DFT results

Within HSE06 with r²SCAN's spin-orbit shift, ZrSe2 on MoSTe (remark: unreliable, as it has next to no gap) is found to have a theoretical bandgap of MoSTe of 1.49 eV and a theoretical bandgap of ZrSe2 of 1.08 eV.

Within HSE06 with r²SCAN's spin-orbit shift, cadmium bromide/bismuth telluroiodide bilayer is found to have a theoretical bandgap of BiTeI of 1.17 eV and a theoretical bandgap of CdBr2 of 4.38 eV.

Within HSE06 with r²SCAN's spin-orbit shift, SnS on SnS2 (remark: unreliable, as it has next to no gap) is found to have a theoretical bandgap of SnS2 of 2.46 eV and a theoretical bandgap of SnS of 2.13 eV.

Within HSE06 with r²SCAN's spin-orbit shift, PtSSe/molybdenum sulfide selenide bilayer is found to have a theoretical bandgap of MoSeS of 1.94 eV and a theoretical bandgap of PtSSe of 2.11 eV.

Within HSE06 with r²SCAN's spin-orbit shift, zirconium disulfide/molybdenum sulfide selenide bilayer is found to have a theoretical bandgap of MoSeS of 1.94 eV and a theoretical bandgap of ZrS2 of 1.98 eV.

Within HSE06 with r²SCAN's spin-orbit shift, gallium(II) sulfide/molybdenum diselenide bilayer is found to have a theoretical bandgap of MoSe2 of 1.79 eV and a theoretical bandgap of GaS of 3.30 eV.

bismuth tellurochloride/PtTeS bilayer was studied in HSE06 with r²SCAN's spin-orbit shift, where its theoretical bandgap of PtTeS equals 1.23 eV and its theoretical bandgap of BiTeCl equals 1.54 eV.

Within HSE06 with r²SCAN's spin-orbit shift, PtTeSe on ZrSSe is found to have a theoretical bandgap of ZrSSe of 1.38 eV and a theoretical bandgap of PtTeSe of 1.13 eV.

WSeS on ZrS2 was studied in HSE06 with r²SCAN's spin-orbit shift, where its theoretical bandgap of ZrS2 equals 1.98 eV and its theoretical bandgap of WSeS equals 1.90 eV.

W0.25Mo0.75Se2/hafnium diselenide bilayer was studied in HSE06 with r²SCAN's spin-orbit shift, where its theoretical bandgap of HfSe2 equals 1.13 eV and its theoretical bandgap of W0.25Mo0.75Se2 equals 1.78 eV.

PtTeS on PtS2 was studied in HSE06 with r²SCAN's spin-orbit shift, where its theoretical bandgap of PtS2 equals 2.62 eV and its theoretical bandgap of PtTeS equals 1.23 eV.

Within HSE06 with r²SCAN's spin-orbit shift, Mo0.5W0.5S2 on MoTeSe is found to have a theoretical bandgap of MoTeSe of 1.59 eV and a theoretical bandgap of Mo0.5W0.5S2 of 2.05 eV.